gallium monoarsenide, bismuth atom occupying a gallium lattice site (Bi_Ga), charge state +2 | DFT-r2SCAN | 4-atom average of the As net atomic charge (Bader) at 2.7 Å from the defect center: -0.54 e | 11-atom average of the Ga net atomic charge (Bader) at 4.1 Å from the defect center: 0.66 e
CuAu-type InGaAs2, vacancy-sulfur pair (Va_As–S_As), net charge 0 e, In/Ga ordering on alternate (001) planes, unlike the near-random real alloy | DFT-r2SCAN | atoms-in-molecules (AIM) charge of one arsenic atom 5.1 Å from the defect's center: -0.70 e | atoms-in-molecules (AIM) charge of one arsenic atom 5.3 Å from the defect's center: -0.69 e | atoms-in-molecules (AIM) charge of one arsenic atom 5.4 Å from the defect's center: -0.67 e | atoms-in-molecules (AIM) charge of one arsenic atom 5.7 Å from the defect's center: -0.68 e